Simulation summary

Ti₂PdC [No. 194]
functional: r²SCAN
calculated band-gap energy: 0.00 eV

RbC₂N₇O₆ [No. 2]
functional: r²SCAN
calculated band-gap energy: 2.61 eV

Ag₁₅P₄S₁₆Cl₃ [No. 220]
functional: r²SCAN
calculated band-gap energy: 1.73 eV

CsTaVS₅ [No. 2]
functional: HSE
calculated band-gap energy: 1.43 eV

NiTa₄S₈ [No. 194]
functional: HSE
calculated band-gap energy: 0.00 eV

NbNiS₂ [No. 14]
functional: r2SCAN+rVV10
calculated band-gap energy: 0.00 eV

KInPu₂Cl₈ [No. 10]
functional: HSE
calculated band-gap energy: 2.27 eV

Mg3Ga2S6 [R3]
functional: HSE
calculated band-gap energy: 3.21 eV